Calculated properties

InGaZnO4 quenched into the amorphous state at 3 K ps⁻¹, metal with a share of the trapped electrons at an O vacancy (charge 0); HSE06 ΔSCF on r2SCAN geometries (remark: not checked against measurements; a learned potential made the glass; some sites may ionize in a larger cell; some sites include a lasting rearrangement of the glass); mean Zn 2p core-level binding-energy shift over 11 Zn sites (relative to the Zn mean in the defect-free film) -0.11 eV; ΔEB(Zn 2p) relative to the Zn average in the defect-free film (minimum of 11 Zn sites) -0.51 eV; maximum ΔEB(Zn 2p) over 11 Zn-occupied sites, referenced to the mean for Zn in the defect-free film 0.22 eV; 1σ scatter in ΔEB(Zn 2p) over 11 sites where the atom is Zn 0.27 eV
α-cristobalite SiO2(101) with 4.9 single silanols per nm², band of the torsion of OH bonded to Si (the higher in wavenumber of 2 such; one mode per cell) at the reacting site after the step O-Hf(C5H5)(NMe2)2* → O-HfH(C5H5)(NMe2)* + MeN=CH2 (earlier: HfCp(NMe2)3 binds at O-H and loses NMe2 as HNMe2), 1.6 nm² cell; GGA-PBEsol (remark: not checked against measurements; the product may have lower forms; less sure, as it couples to atoms that were held; rough, from few k-points); IR intensity per cell summed over both in-plane directions 3.0 km/mol